Computed values

* GaAs (gallium arsenide), (110) slab, ca. 10 Å thick, outermost arsenic exchanged for nitrogen: GGA-PBE mean distance to the closest neighbouring atom 2.212 Å, height difference Δz between the highest and lowest atoms 6.904 Å, distance from a substituent to the closest unsubstituted atom of the slab 1.925 Å
* ThSb (thorium monoantimonide) (Fm3̄m), (001) slab, 9.4 Å thin film: r²SCAN mean distance to the closest neighbouring atom 3.103 Å, geometric slab thickness excluding atomic radii 6.747 Å, minimum nearest-neighbour distance 3.004 Å
* ordered Na₀.₅Li₀.₅AlO₂(010) (C2/m), 5.7 Å thin film: GGA-PBEsol mean distance to the closest neighbouring atom 1.861 Å, geometric slab thickness excluding atomic radii 5.017 Å, minimum nearest-neighbour distance 1.751 Å
* CGeSi₂(112̄0) (P3m1), 3.5 Å thin film: GGA-PBE mean distance to the closest neighbouring atom 1.931 Å, geometric slab thickness excluding atomic radii 2.691 Å, minimum nearest-neighbour distance 1.789 Å
* hexagonal La2O2S (P-3m1), (11-20) surface, 8.1 Å film: GGA-PBE mean distance to the closest neighbouring atom 2.428 Å, geometric slab thickness excluding atomic radii 6.207 Å, minimum nearest-neighbour distance 2.273 Å
* cubic BAs (F-43m), (110) surface, 8.5 Å film: r²SCAN mean distance to the closest neighbouring atom 2.034 Å, geometric slab thickness excluding atomic radii 7.114 Å, minimum nearest-neighbour distance 2.001 Å
* L10 CoNi(110) (P4/mmm), 8.6 Å thin film: GGA-PBEsol mean distance to the closest neighbouring atom 2.391 Å, geometric slab thickness excluding atomic radii 6.797 Å, minimum nearest-neighbour distance 2.374 Å
* L12 Pd₃Sn(111), 11.7 Å thin film: GGA-PBE mean distance to the closest neighbouring atom 2.826 Å, geometric slab thickness excluding atomic radii 9.323 Å, minimum nearest-neighbour distance 2.809 Å
* rhombohedral graphite (carbon), two-dimensional crystal, 4L: rev-vdW-DF2 mean distance to the closest neighbouring atom 1.423 Å, height difference Δz between the highest and lowest atoms 9.987 Å, mean interlayer distance 3.329 Å
* FMgNZn(112̄0) (P6̄m2), 5.3 Å thin film: GGA-PBEsol mean distance to the closest neighbouring atom 1.957 Å, geometric slab thickness excluding atomic radii 3.815 Å, minimum nearest-neighbour distance 1.869 Å
* ordered Mg₀.₇₅Zn₀.₂₅Se(112̄0) (R3̄m), 3.8 Å thin film: GGA-PBEsol mean distance to the closest neighbouring atom 2.460 Å, geometric slab thickness excluding atomic radii 3.214 Å, minimum nearest-neighbour distance 2.240 Å
* ferroelectric orthorhombic hafnium oxide(010), 10.0 Å thin film: GGA-PBEsol mean distance to the closest neighbouring atom 2.043 Å, geometric slab thickness excluding atomic radii 9.181 Å, minimum nearest-neighbour distance 1.959 Å
* TiSi, (100) film, about 10 Å thick, with Cu for the outermost Si: GGA-PBE mean distance to the closest neighbouring atom 2.444 Å, height difference Δz between the highest and lowest atoms 8.211 Å, distance from a substituent to the closest unsubstituted atom of the slab 2.327 Å
* Ta (tantalum), (111) slab, ca. 10 Å thick, outermost tantalum exchanged for gold: GGA-PBE mean distance to the closest neighbouring atom 2.746 Å, height difference Δz between the highest and lowest atoms 8.145 Å, distance from a substituent to the closest unsubstituted atom of the slab 2.663 Å
* alpha-iron(110), 3.9 Å thin film: GGA-PBEsol mean distance to the closest neighbouring atom 2.388 Å, geometric slab thickness excluding atomic radii 1.940 Å, minimum nearest-neighbour distance 2.388 Å
* SeTe₅(100) (C2), 11.8 Å thin film: GGA-PBEsol mean distance to the closest neighbouring atom 2.739 Å, geometric slab thickness excluding atomic radii 10.40 Å, minimum nearest-neighbour distance 2.620 Å